Task: estimate the ωB97M-V/C-PCM//B3LYP-D4 result for the aqueous Si(CH2SiH3)2F-CH2SiH3 + H2O reaction (Si–C cleavage, cluster model of SiC or SiCO) (associative reaction in pure water with 3 more waters included explicitly) (remark: this method missed its lab check).
Answer: Gibbs energy of the reactant complex relative to the separated reactants (25 °C) 29.9 kJ/mol, Gibbs energy of the first transition state relative to the separated reactants (Si-O forms, 25 °C) 122.2 kJ/mol, Gibbs energy of the first intermediate relative to the separated reactants (adduct, 25 °C) 113.4 kJ/mol, Gibbs energy of the second intermediate relative to the separated reactants (adduct, 25 °C) 120.3 kJ/mol, Gibbs energy of the third transition state relative to the separated reactants (Si-C breaks and 2 H transfers, 25 °C) 191.0 kJ/mol and Gibbs energy of the product complex relative to the separated reactants (25 °C) -66.6 kJ/mol

Task: estimate the r²SCAN+rVV10 result for the reaction BH3(g) → BH2* + H* (dissociative adsorption) at the two atoms of one dimer (bare Ge and bare Ge) on clean Si(001)-2×1, with its top three layers of Ge (2.36 nm² cell).
Answer: zero-point correction to the activation barrier (from the adsorbed state) -0.05 eV, zero-point correction to the transition-state energy (relative to the separated reactants) 0.04 eV, zero-point correction to the adsorption energy before reaction 0.09 eV and zero-point correction to the reaction energy (from the separated reactants to the product) 0.06 eV

Task: estimate the transition-state theory on r²SCAN+rVV10 result for the reaction O-H* + MoCl5 → O-MoCl4* + HCl at a full inhibitor layer of butanethiol (bound by BuSH + OH* → C4H9S* + H2O; 3.1 per nm²) on amorphous Ta2O5 with 4.7 OH/nm² (A = 1.27 nm², P = 10 Pa) (remark: not checked against measurements; from a constrained structure, not a true saddle; one patch of a glass that a learned potential made; other bonds change too; the reference layer relaxed to a lower form; the slab has a lower form; with estimated vibrations).
Answer: log10 of the net rate per site in s⁻¹, ignoring competing reactions (250 °C) 3.6, log10 of the net rate per site in s⁻¹, ignoring competing reactions (400 °C) 2.9 and log10 of the net rate per site in s⁻¹, ignoring competing reactions (550 °C) 2.4

Task: estimate the r²SCAN-D4//ωB97X-D3(BJ) result for the gas-phase dissociation TiCl3(OPh) → TiCl3 + OPh (remark: not checked against measurements).
Answer: bond dissociation energy at 0 K 3.43 eV

Task: estimate the HSE result for LuCuAs2 (P4/nmm, no. 129) (r²SCAN geometry).
Answer: product ρλ of resistivity and mean free path (constant mean free path, along a) 13.7 ×10⁻¹⁶ Ω m², product ρλ of resistivity and mean free path (constant mean free path, along c) 314 ×10⁻¹⁶ Ω m² and product ρλ of resistivity and mean free path (constant mean free path, from the conductivity's mean over directions) 20.1 ×10⁻¹⁶ Ω m²

Q: What does rev-vdW-DF2 give for the reaction AlCpI* → AlI* + (Cp)* on Al-terminated θ-CuAl2(001)?
A: The Al-C distance in the transition state (breaking bond) is 3.01 Å, the magnitude of the transition state's imaginary frequency (rigid slab) is 17 cm-1, the net Bader charge on the adsorbate in the transition state is -1.90 e and the zero-point correction to the forward barrier is -0.06 eV.

Q: What does B2GP-PLYP-D3(BJ)//ωB97X-D3(BJ) give for Al(AsH3)⁻ formation by electron attachment to gas-phase AlCl(AsH3) with loss of a neutral chlorine atom (remark: not checked against measurements)?
A: The thermochemical threshold energy at 0 K is 4.59 eV.

Task: estimate the r²SCAN+rVV10 result for (benzene)(1,3-cyclohexadiene)ruthenium adsorbed on 4H-SiC(0001), with one OH on each top Si atom (molecular adsorption, coverage 1.02 nm⁻²) (remark: not checked against measurements; an idealized termination).
Answer: adsorption energy (negative if bound) -0.62 eV